Calculated properties

Formula, Space group, Theory, Density of states within about 0.2 eV of the Fermi level [states/eV per atom]
Ti3MoCu2, "P4/mmm, no. 123", HSE06 hybrid DFT, 0.814